DFT results

LDA (VWN) run on MoW2S3Te3, nanosheet (remark: doubtful: it includes the strain energy of another functional's geometry) finished: energy of mixing from WSTe and MoSTe as such sheets = -2.326 meV/atom